DFT results

* CrN (P6̄m2): PBEsol average DOS within approximately ±0.2 eV of the Fermi level 0.664 states/eV per atom, ⟨vF⟩ 3.476 10⁵ m/s, ΔE relative to P63/mmc 3.14 meV atom⁻¹
* BiGaWO₆ (P312): PBEsol mean atomic volume 12.7 Å3/atom